rhombohedral Co₂GeO₅ (R32, #155) / r²SCAN+U / crystallographic density D_x: 5.12 g/cc / energy relative to competing phases: 77 meV per atom
tetragonal Ba₄Mn₂Ti₂O₁₁ (P4₂/mmc, #131) / DFT-r2SCAN / crystallographic density D_x: 6.11 g/cc / energy relative to competing phases: 52 meV per atom / cohesive energy (E_coh): 5.88 eV/atom
tetragonal Pd₂O(SO₄) (I4₁/a, #88) / r²SCAN+rVV10 / crystallographic density D_x: 5.66 g/cc / energy relative to competing phases: 23 meV per atom / cohesive energy (E_coh): 4.23 eV/atom
BaSnMoO6 (P-1) / DFT-r2SCAN / crystallographic density D_x: 5.58 g/cc / energy relative to competing phases: 181 meV per atom / cohesive energy (E_coh): 5.39 eV/atom
hexagonal Sc₃Co₃Sn₂Ge (P6̄2m, #189) / DFT-r2SCAN / crystallographic density D_x: 6.56 g/cc / cohesive energy (E_coh): 4.53 eV/atom / N(E_F): 0.265 per eV per atom
BaMoS3 (Pnma) / DFT-r2SCAN / crystallographic density D_x: 4.85 g/cc / cohesive energy (E_coh): 4.68 eV/atom
trigonal CaNiMoO₆ (P312, #149) / r²SCAN+U / crystallographic density D_x: 4.46 g/cc / energy relative to competing phases: 169 meV per atom
U3Si (P42/mmc) / DFT-r2SCAN / crystallographic density D_x: 15.02 g/cc / energy relative to competing phases: 267 meV per atom / cohesive energy (E_coh): 5.26 eV/atom / N(E_F): 1.85 per eV per atom; vs expt.: U3Si (body-centered tetragonal, I4/mcm): density = 15.58 g/cm³ (X-ray diffraction)
Zn3TiO5 (Pmn21) / DFT-r2SCAN / crystallographic density D_x: 5.41 g/cc / energy relative to competing phases: 30 meV per atom / cohesive energy (E_coh): 4.77 eV/atom
tetragonal Nb₃Ru₅B₂ (P4/mbm, #127) / DFT-r2SCAN / crystallographic density D_x: 10.08 g/cc / energy relative to competing phases: -57 meV per atom / cohesive energy (E_coh): 6.83 eV/atom / N(E_F): 0.20 per eV per atom
rhombohedral GdGaO₂ (R3̄m, #166) / DFT-r2SCAN / crystallographic density D_x: 6.17 g/cc / energy relative to competing phases: 263 meV per atom / cohesive energy (E_coh): 5.66 eV/atom / N(E_F): 0.07 per eV per atom
tetragonal FeIn₂Si (P4/nmm, #129) / DFT-r2SCAN / crystallographic density D_x: 7.14 g/cc / cohesive energy (E_coh): 3.63 eV/atom / N(E_F): 0.29 per eV per atom
tetragonal MnScTiO₅ (P4mm, #99) / r²SCAN+U / crystallographic density D_x: 3.59 g/cc / energy relative to competing phases: 256 meV per atom / N(E_F): 0.27 per eV per atom
Sn2Se2S (R-3m) / rev-vdW-DF2 / crystallographic density D_x: 5.66 g/cc / energy relative to competing phases: 13 meV per atom / N(E_F): 0.33 per eV per atom
cubic TiMo₂In (Fm3̄m, #225) / DFT-r2SCAN / crystallographic density D_x: 8.63 g/cc / energy relative to competing phases: 486 meV per atom / cohesive energy (E_coh): 4.29 eV/atom / N(E_F): 1.06 per eV per atom
orthorhombic In₃Ti₂S₈ (Imm2, #44) / DFT-r2SCAN / crystallographic density D_x: 4.01 g/cc / energy relative to competing phases: 29 meV per atom / cohesive energy (E_coh): 4.17 eV/atom